{"formula": "SnS-structured monolayer PbSnSeTe with Sn and Te uppermost and Pb and Se lowermost", "case": "uniform polarization reversal at fixed lattice, s is the path length over all atoms", "xc": "r2SCAN+rVV10", "remark": "not checked against measurements", "polar cation displacement in the armchair direction at s = 0.04 Å [Å]": 0.12, "polar cation displacement in the armchair direction at s = 0.09 Å [Å]": 0.09, "polar cation displacement in the armchair direction at s = 0.13 Å [Å]": 0.06, "polar cation displacement in the armchair direction at s = 0.17 Å [Å]": 0.02, "polar cation displacement in the armchair direction at s = 0.21 Å [Å]": -0.01, "polar cation displacement in the armchair direction at s = 0.27 Å [Å]": -0.06}